DFT results

Compound & Space group & System & Functional & Result \\
\hline
IrO2 & Pa-3 & - & vdW-DF & density of states within about 0.4 eV of the Fermi level 0.655 states/eV per atom \\
LaOs$_2$Si$_2$ & I4/mmm, tetragonal & - & HSE06 hybrid DFT & density of states within about 0.4 eV of the Fermi level 0.363 states/eV per atom \\
B2 ZnCu & - & - & SOGGA & density of states within about 0.4 eV of the Fermi level 0.238 states/eV per atom; highest zone-centre vibration of the computed cell 242.7 cm⁻¹ \\
La$_6$Sb$_3$Se$_2$S & C2/m, monoclinic & uniaxially strained by +3% along [010], zero transverse strain & HSE06 hybrid DFT & density of states within about 0.4 eV of the Fermi level 0.365 states/eV per atom; energy relative to the unstrained cell 12.28 meV/atom; uniaxial stress, positive in tension 3.930 GPa \\
Nb$_3$CN$_2$ & Ima2, orthorhombic & - & DFT (PBEsol) & density of states within about 0.4 eV of the Fermi level 0.284 states/eV per atom; shear modulus (Hill average) 161.9 GPa; Young's modulus (Hill average) 409.7 GPa; Poisson's ratio (Hill average) 0.265; longitudinal speed of sound in a polycrystal 8.121 km/s; transverse speed of sound in a polycrystal 4.591 km/s \\
CoRuPd$_4$Al$_6$ & I4/mmm, tetragonal & - & BEEF-vdW & density of states within about 0.4 eV of the Fermi level 0.339 states/eV per atom; highest zone-centre vibration of the computed cell 350.4 cm⁻¹ \\
AlIn$_3$NPAs$_2$ & Amm2, orthorhombic & - & DFT-LDA & density of states within about 0.4 eV of the Fermi level 0.170 states/eV per atom \\
SnGe$_2$Sb$_2$Te$_6$ & R3m, rhombohedral & at a pressure of 2 GPa & rVV10 & density of states within about 0.4 eV of the Fermi level 0.267 states/eV per atom \\
YCo$_4$Sn & Cmmm, orthorhombic & - & r2SCAN meta-GGA & density of states within about 0.4 eV of the Fermi level 0.775 states/eV per atom; spin polarisation near the Fermi level -43.33 %; highest zone-centre vibration of the computed cell 295.4 cm⁻¹; largest spin moment on one atom 1.931 μB \\
Ba$_3$Cr$_2$S$_6$ & I4/mmm, tetragonal & - & r2SCAN meta-GGA & density of states within about 0.4 eV of the Fermi level 0.171 states/eV per atom; spin polarisation near the Fermi level 62.42 %; largest spin moment on one atom 2.786 μB \\
BaMg$_3$La$_2$ & P4/mmm, tetragonal & - & r2SCAN meta-GGA & density of states within about 0.4 eV of the Fermi level 0.954 states/eV per atom \\
Ca$_2$N$_2$H & C2/c, monoclinic & - & rVV10 & density of states within about 0.4 eV of the Fermi level 0.368 states/eV per atom \\